YMn6SnSi3Ge2 in No. 187; DFT-r2SCAN (remark: doubtful: it includes the strain energy of another functional's geometry); mixing energy relative to YMn6Sn4Ge2 and YMn6Si4Ge2 in the P6/mmm structure: 54.74 meV/atom